## Mo2NbSe4Te2, Cr incorporated on the Mo sublattice (next to 6 Se) in a sheet, 1 in 6
r²SCAN+rVV10 results
remark: doubtful: the cells may differ in a second way, such as a distortion that only some of them made, so their differences needn't come from the stated change
density of states within about 0.4 eV of the Fermi level: 0.473 states/eV per atom

## tetragonal AlGa6Mg (P4/mmm, no. 123)
DFT-PBEsol results
density of states within about 0.4 eV of the Fermi level: 0.376 states/eV per atom

## monoclinic Zr5C4N (C2/m, no. 12), neutral C-site vacancy (site 1 of 2), 30-atom cell
DFT-PBEsol results
remark: doubtful: it relaxed to a cell whose proportions differ from the given one's by over 8%
density of states within about 0.4 eV of the Fermi level: 0.234 states/eV per atom

## orthorhombic AlCoNb (Amm2, no. 38), neutral Nb-site vacancy (next to 5 Al, 7 Co and 4 Nb), 36-atom cell
hybrid DFT (HSE06) results
density of states within about 0.4 eV of the Fermi level: 0.583 states/eV per atom

## AlB2-type ZrB2 (P6/mmm)
MS0 results
density of states within about 0.4 eV of the Fermi level: 0.102 states/eV per atom

## orthorhombic Al4Ir3Ru3Ti2 (Imm2, no. 44), Co incorporated on the Ir sublattice (next to 6 Al, 4 Ir, 2 Ru and 2 Ti), 1 in 6
DFT-PBEsol results
density of states within about 0.4 eV of the Fermi level: 0.323 states/eV per atom

## MoRh2Co (Amm2)
DFT-PBEsol results
density of states within about 0.4 eV of the Fermi level: 0.818 states/eV per atom
spin polarisation near the Fermi level: -0.52 %
largest spin moment on one atom: 0.689 μB

## 4Hb-tantalum diselenide
HSE06+D3(BJ) results
density of states within about 0.4 eV of the Fermi level: 0.436 states/eV per atom

## tetragonal Pd9ZrSb2 (P4/mmm, no. 123), neutral antisite Zr on the Sb sublattice, 24-atom cell
hybrid DFT (HSE06) results
density of states within about 0.4 eV of the Fermi level: 0.299 states/eV per atom

## V6MnIn (Pm-3), neutral Mn vacancy, 32-atom cell
HSE12s results
density of states within about 0.4 eV of the Fermi level: 0.782 states/eV per atom

## tetragonal GaCr3V4 (P4/mmm, no. 123), neutral Cr-site vacancy (site 1 of 3), 32-atom cell
DFT (r2SCAN) results
density of states within about 0.4 eV of the Fermi level: 0.818 states/eV per atom

## hexagonal RhSrAs (P63/mmc, no. 194), La incorporated on the Sr sublattice, 1 in 8
HISS results
remark: doubtful: the cells may differ in a second way, such as a distortion that only some of them made, so their differences needn't come from the stated change
density of states within about 0.4 eV of the Fermi level: 0.532 states/eV per atom